DFT results

Formula & Symmetry & Method & Remark & Highest-frequency Γ mode without LO–TO splitting [cm-1] \\
\hline
La3RuZn2 & P4/mmm & BEEF-vdW & without LO-TO splitting & 137 \\
LuTi2InC & P4/mmm & DFT (r2SCAN) & without LO-TO splitting & 599 \\